monoclinic Br3 Cl1 K1 Na2 Tl1 (Pm, no. 6)
functional: hybrid DFT (HSE06)
computed band gap: 4.44 eV

Zr3PtAl3Ge2 (P-62m)
functional: HSE12s
computed band gap: 0.00 eV

MgCd2Zn2Te5 (I-4m2)
functional: HISS
computed band gap: 2.43 eV

monoclinic Ca1 K1 O4 Rb1 Sn1 (P2/m, no. 10), under biaxial strain of -1.5% in the (001) plane
functional: HISS
computed band gap: 4.84 eV

trigonal Pt1 S2 Se2 Ti1 (P3̄m1, no. 164)
functional: HSE06+D3(BJ)
computed band gap: 0.00 eV

HfTaN (Cmmm), on the lattice of HfZrN
functional: DFT (PBEsol)
computed band gap: 0.00 eV

rhombohedral Al1 N4 Y3 (R3m, no. 160)
functional: hybrid DFT (HSE06)
computed band gap: 2.61 eV

tetragonal Ba1 Ca2 Li1 Sr1 (P4/mmm, no. 123)
functional: hybrid DFT (HSE06)
computed band gap: 0.00 eV

monoclinic Al2 Ga2 Ge1 Sb2 Te1 (C2, no. 5)
functional: HISS+SOC
computed band gap: 1.35 eV

rhombohedral Bi1 Na2 O6 Ta1 (R3, no. 146), under biaxial strain of -1.6% in the (101̄0) plane
functional: hybrid DFT (HSE06)
computed band gap: 2.84 eV

orthorhombic Mo2 Ta1 V1 (Cmmm, no. 65)
functional: HISS
computed band gap: 0.00 eV

tetragonal Al1 B2 N2 P1 (I4̄m2, no. 119), -1.5% [110] uniaxial strain
functional: sX-LDA
computed band gap: 1.65 eV

trigonal C1 Ga1 N1 Si1 (P3m1, no. 156)
functional: DFT (LDA)
computed band gap: 2.84 eV

tetragonal Au1 Pt1 Sn4 (P4/mmm, no. 123)
functional: DFT (LDA)
computed band gap: 0.00 eV

Ni3Sb (Pm-3m)
functional: BEEF-vdW
computed band gap: 0.00 eV

trigonal As3 B2 Ga1 (P3m1, no. 156)
functional: hybrid DFT (HSE06)
computed band gap: 0.72 eV